DFT results

| Compound | Symmetry | Theory | (ρλ)_max (worst transport axis) [×10⁻¹⁶ Ω m²] |
|---|---|---|---|
| LaAu3Al7 | R-3c | r2SCAN | 67.6 |